Cd2AsI [R-3m]; MACE-MPA-0 (machine-learned potential); formation energy -0.26 eV per atom
SnRb2Cl6 [Fm-3m], at the lattice parameters of Rb2SnBr6; r²SCAN0; calculated band gap 5.16 eV